Crystal  Space group  Case  Theory  Remark  Result
α-cristobalite SiO2(101) slab bearing 4.9 single silanols (≡Si-OH) per square nanometer of surface  -  band of the C-C stretch of CH bonded to two C and Hf (the lower in wavenumber of 2 such; 2 modes per cell) at the reacting site after the step O-H* + HfCp2Me2 → O-Hf(C5H5)2Me* + CH4, A_cell = 1.6 nm²  rev-vdW-DF2  such values missed their lab check in r2SCAN+rVV10; the product may have lower forms  harmonic vibrational frequency (intensity-weighted average) 1128 1/cm
monoclinic HfO2  P21/c  Si on Hf's site next to Ta on Hf's site, charge 0, C1 symmetry, local vibrational mode: the highest of 2, mainly a stretch of O-Si  PBEsol at r2SCAN's lattice  its lab check passed, but had no case like this  vibrational frequency in the harmonic approximation 819 1/cm
otherwise hydrogen-covered silicon (110) face  -  band of the symmetric Ge-H stretch of GeH3 bonded to Si (mixed with the symmetric Ge-H stretch of GeH3 bonded to Ge; one mode per cell) at the reacting site after the step Ge2H6(g) → GeH3* + GeH3* (at two bonded surface atoms (bare Si and bare Ge)), A_cell = 1.3 nm²  r2SCAN+rVV10  the product may have lower forms  vibrational frequency in the harmonic approximation 2109 1/cm; Morse estimate of the anharmonic vibrational wave number 2031 1/cm; harmonic wavenumber after deuteration (H → D) 1497 1/cm
clean (110) surface of molybdenum  -  band of the symmetric C-H stretch of CH3 bonded to O (one mode per cell) at the reacting site before the step OMe* + H* → MeOH (earlier: MeOH dissociates at a bond to H), A_cell = 1.1 nm²  rev-vdW-DF2  such values missed their lab check in r2SCAN+rVV10  vibrational frequency in the harmonic approximation 2921 1/cm
β-Si3N4(10-10) (NH2: 4.5 nm⁻², NH: 4.5 nm⁻²)  -  gain peak (mostly the antisymmetric C-H stretch of CH3 bonded to N; the lower in wavenumber of 2 such) in the infrared difference spectrum (after less before, reacting groups only, field normal to the surface, 20 cm-1 line width) of the step N-H* + Hf(NMe2)4 → N-Hf(NMe2)3* + HNMe2, A_cell = 1.3 nm²  r2SCAN+rVV10  such values missed their lab check in r2SCAN+rVV10; the product may have lower forms  vibrational frequency in the harmonic approximation 2881 1/cm
pristine GaN(10-10)  -  band of the antisymmetric Ga-N stretch of N bonded to three Ga and Hf (mixed with the symmetric Hf-N stretch of N bonded to three Ga and Hf; the highest in wavenumber of 3 such; one mode per cell) at the reacting site after the step Hf(NMe2)4 → Hf(NMe2)3* + NMe2*, A_cell = 1.0 nm²  rev-vdW-DF2  the product may have lower forms  vibrational frequency in the harmonic approximation 721 1/cm
diamond-cubic germanium  Fd-3m  Li_i–In_Ge pair, at the measured lattice, charge 0, C3v symmetry, local vibrational mode: the highest of 2, mainly a stretch of In-Li  PBEsol  -  harmonic wavenumber for a supercell of 64 lattice sites with single-k-point sampling 379 1/cm